DFT results

With r²SCAN, we obtain for fcc La in Fm-3m (+2% biaxial strain in the (001) plane, other dimensions held) (remark: doubtful) an energy difference ΔE with respect to the unstrained lattice of 4.158 meV per atom.
With PBE+D3, we obtain for magnesium zinc oxide (MgZnO2) in R3m, rhombohedral (+0.75% isotropic strain within the (0001) plane) an energy difference ΔE with respect to the unstrained lattice of 0.912 meV per atom and a mean in-plane stress σ∥ (positive = tensile) of 1.799 GPa.
With rigid-ion Morse (force field), we obtain for alpha-LiAlO2 in R-3m, rhombohedral (+1.6% isotropic strain within the (11-20) plane) an energy difference ΔE with respect to the unstrained lattice of 4.500 meV per atom and a mean in-plane stress σ∥ (positive = tensile) of 5.508 GPa.
With r²SCAN, we obtain for Sn2GeSi in P-4m2 (+3% uniaxial strain along [001], other dimensions held) an energy difference ΔE with respect to the unstrained lattice of 7.042 meV per atom and a uniaxial normal stress (compression negative) of 2.707 GPa.
With PBE+D4, we obtain for zinc blende AlP (+1.5% shear deformation between [001] and [110]) an energy difference ΔE with respect to the unstrained lattice of 0.884 meV per atom and a τ of 0.934 GPa.
With GGA-PBE, we obtain for lithium fluoride (LiF) (+1% (111) biaxial strain, out-of-plane dimension fixed) an energy difference ΔE with respect to the unstrained lattice of 1.030 meV per atom and a mean in-plane stress σ∥ (positive = tensile) of 1.880 GPa.
With non-SCC DFTB (tight binding), we obtain for rutile-type SiO2 (-2% strain applied along the [110] axis) an energy difference ΔE with respect to the unstrained lattice of 6.336 meV per atom and a uniaxial normal stress (compression negative) of -13.92 GPa.
With GGA-PBEsol, we obtain for Nowotny–Juza LiZnAs (-3% (001) biaxial strain, out-of-plane dimension fixed) an energy difference ΔE with respect to the unstrained lattice of 15.31 meV per atom and a mean in-plane stress σ∥ (positive = tensile) of -5.033 GPa.
With PBE+D4, we obtain for magnesium oxide (MgO) (+1.5% shear deformation between [110] and [001]) an energy difference ΔE with respect to the unstrained lattice of 1.013 meV per atom and a τ of 2.253 GPa.
With PET-OMAD-S (machine-learned potential), we obtain for lutetium gold germanide (LuAuGe) in P63mc, hexagonal (+4.5% isotropic strain within the (0001) plane) an energy difference ΔE with respect to the unstrained lattice of 53.30 meV per atom and a mean in-plane stress σ∥ (positive = tensile) of 9.012 GPa.
Calculations on zinc blende BP in F-43m, cubic (+1.2% strain applied along the [111] axis) with PET-OMat-S (machine-learned potential) yield an energy difference ΔE with respect to the unstrained lattice of 1.794 meV per atom and a uniaxial normal stress (compression negative) of 4.187 GPa.
Calculations on tin germanide (SnGe) in F-43m, cubic (+3% (001) biaxial strain, out-of-plane dimension fixed) with GFN1-xTB (tight binding) yield an energy difference ΔE with respect to the unstrained lattice of 20.92 meV per atom and a mean in-plane stress σ∥ (positive = tensile) of 3.698 GPa.
Calculations on MgGeN2 in P3m1, trigonal (+3% isotropic strain within the (0001) plane) with r²SCAN yield an energy difference ΔE with respect to the unstrained lattice of 20.98 meV per atom and a mean in-plane stress σ∥ (positive = tensile) of 9.020 GPa.
Calculations on rhombohedral KNbO3 (-0.75% isotropic strain within the (0001) plane) with GGA-PBE yield an energy difference ΔE with respect to the unstrained lattice of 1.209 meV per atom and a mean in-plane stress σ∥ (positive = tensile) of -1.998 GPa.
With r²SCAN, we obtain for wurtzite BeO (-1.5% (0001) biaxial strain, out-of-plane dimension fixed) an energy difference ΔE with respect to the unstrained lattice of 6.250 meV per atom and a mean in-plane stress σ∥ (positive = tensile) of -9.303 GPa.
Calculations on Pt (+2.4% (001) biaxial strain, out-of-plane dimension fixed) with GFN1-xTB (tight binding) yield an energy difference ΔE with respect to the unstrained lattice of 24.12 meV per atom and a mean in-plane stress σ∥ (positive = tensile) of 8.154 GPa.
With RPBE, we obtain for zinc-blende ZnSe in F-43m (+2% biaxial strain in the (111) plane, other dimensions held) an energy difference ΔE with respect to the unstrained lattice of 6.694 meV per atom and a mean in-plane stress σ∥ (positive = tensile) of 2.084 GPa.
With LAK, we obtain for Nb (+1.5% isotropic strain within the (001) plane) (remark: doubtful) an energy difference ΔE with respect to the unstrained lattice of 5.733 meV per atom.
With GFN1-xTB (tight binding), we obtain for aluminum arsenide (AlAs) (+2% isotropic strain within the (111) plane) an energy difference ΔE with respect to the unstrained lattice of 6.526 meV per atom and a mean in-plane stress σ∥ (positive = tensile) of 2.357 GPa.
Calculations on indium phosphide (InP) (+3% strain applied along the [001] axis) with GFN1-xTB (tight binding) yield an energy difference ΔE with respect to the unstrained lattice of 3.645 meV per atom and a uniaxial normal stress (compression negative) of 1.518 GPa.
With GGA-PBEsol, we obtain for magnesium zinc selenide (MgZnSe2) in R-3m, rhombohedral (uniaxial [0001] strain of -3.6%, laterally clamped) an energy difference ΔE with respect to the unstrained lattice of 11.23 meV per atom and a uniaxial normal stress (compression negative) of -5.069 GPa.
With GFN1-xTB (tight binding), we obtain for rock salt PbSe (+2.25% (001) biaxial strain, out-of-plane dimension fixed) an energy difference ΔE with respect to the unstrained lattice of 22.28 meV per atom and a mean in-plane stress σ∥ (positive = tensile) of 5.766 GPa.
With GFN1-xTB (tight binding), we obtain for gallium nitride (GaN) (uniaxial [0001] strain of -3%, laterally clamped) an energy difference ΔE with respect to the unstrained lattice of 7.698 meV per atom and a uniaxial normal stress (compression negative) of -6.476 GPa.
Calculations on InAlPAs in P3m1, trigonal (+1.2% isotropic strain within the (0001) plane) with GFN1-xTB (tight binding) yield an energy difference ΔE with respect to the unstrained lattice of 2.593 meV per atom and a mean in-plane stress σ∥ (positive = tensile) of 1.487 GPa.
Calculations on hexagonal LiO in P63/mmc (+3% biaxial strain in the (11-20) plane, other dimensions held) with PET-OMat-S (machine-learned potential) yield an energy difference ΔE with respect to the unstrained lattice of 7.530 meV per atom and a mean in-plane stress σ∥ (positive = tensile) of 4.511 GPa.
Calculations on Zn2SSe in P-4m2, tetragonal (+1.5% isotropic strain within the (001) plane) with Stillinger-Weber (force field) yield an energy difference ΔE with respect to the unstrained lattice of 2.989 meV per atom and a mean in-plane stress σ∥ (positive = tensile) of 1.480 GPa.
Calculations on tetragonal PtS (+3% strain applied along the [001] axis) with PET-OMAD-S (machine-learned potential) yield an energy difference ΔE with respect to the unstrained lattice of 7.807 meV per atom and a uniaxial normal stress (compression negative) of 4.453 GPa.
Calculations on cubic SrCl2 (+3% (001) biaxial strain, out-of-plane dimension fixed) with PET-OMat-S (machine-learned potential) yield an energy difference ΔE with respect to the unstrained lattice of 12.70 meV per atom and a mean in-plane stress σ∥ (positive = tensile) of 2.174 GPa.
With GGA-PBEsol, we obtain for GeSi3 in P-4m2, tetragonal (+3.6% (110) biaxial strain, out-of-plane dimension fixed) an energy difference ΔE with respect to the unstrained lattice of 31.33 meV per atom and a mean in-plane stress σ∥ (positive = tensile) of 6.275 GPa.
Calculations on Si2CSn in Fmm2, orthorhombic (uniaxial [001] strain of +2%, laterally clamped) with r²SCAN yield an energy difference ΔE with respect to the unstrained lattice of 4.173 meV per atom and a uniaxial normal stress (compression negative) of 3.636 GPa.
Calculations on cadmium zinc sulfide (CdZnS2) in P-4m2, tetragonal (-2.4% isotropic strain within the (001) plane) with PBE+D3(BJ) yield an energy difference ΔE with respect to the unstrained lattice of 5.307 meV per atom and a mean in-plane stress σ∥ (positive = tensile) of -1.617 GPa.
With MACE-MPA-0 (machine-learned potential), we obtain for cubic TiC (+1.12% shear deformation between [110] and [001]) an energy difference ΔE with respect to the unstrained lattice of 0.713 meV per atom and a τ of 2.007 GPa.